Computed values

Within r²SCAN, Cs2Pt (space group P6_3/mmc, #194) is found to have an enthalpy of formation of -0.09 eV atom⁻¹.